First-principles data

Compound & Symmetry & System & Theory & Remark & Result \\
\hline
MgCd7Se6Te2 & C2, #5 & neutral Cd on the Te site (CdTe), 32-site supercell, all Δμ = 0 relative to the elemental phases & r²SCAN-L & doubtful: it includes the strain energy of another functional's geometry & ΔEf 2.68 eV \\
In2Al4N5As & P3m1, #156 & Pb substituting for In (PbIn) (site 2 of 2), 1 in every 8 substituted & PBEsol+D3(BJ)+U & doubtful & total spin magnetic moment of the cell 0.126 μ_B; largest local spin magnetic moment μ_spin 0.038 μ_B \\
VNiGe & Pnma & (010) surface, 7.2 Å film & HSEsol & - & net magnetization 0.84 μ_B/atom \\
titanium carbide (Ti8C5) & R-3m, #166 & Sn substituting for Ti (SnTi) (3-fold site), 1 in every 16 substituted & SOGGA & - & N(E) within ~0.4 eV of EF 0.478 states/eV per atom \\
HfRuSi & Pnma & (010) surface, 8.1 Å film & vdW-DF-cx & - & vacuum work function 4.60 eV \\
platinum tin antimonide (Pt9Sn2Sb) & P4/mmm, #123 & neutral interstitial N atom (N_i), 24-site supercell, all Δμ = 0 relative to the elemental phases & r²SCAN+SOC & doubtful: it includes the strain energy of another functional's geometry & ΔEf 4.04 eV \\
eulytite (Bi4Si3O12) & - & Hf substituting for Bi (HfBi), 1 in every 8 substituted & r²SCAN+rVV10 & - & substitutional energy -3.56 eV \\
1T-NbS2 & - & - & vdW-DF-C09 & - & N(E) within ~0.4 eV of EF 0.533 states/eV per atom \\
tantalum tungsten boride (TaW3B4) & Cm, #8 & - & DFT-r2SCAN & - & mean atomic volume 10.6 Å³/atom \\
cadmium gallium hafnium oxide (CdGa2HfO6) & P-3m1, #164 & - & MACE-MPA-0 (machine-learned potential) & - & B0 160 GPa \\
In4N2PAs & P3m1, #156 & neutral N vacancy (VN) (site 2 of 2), 32-site supercell, all Δμ = 0 relative to the elemental phases & DFT-HSE06 & doubtful: it includes the strain energy of another functional's geometry & ΔEf 0.65 eV \\
AcLaS4 & - & (010) film, about 8 Å thick (on the ordered crystal's own axes) & HISS & - & ionization energy 5.25 eV \\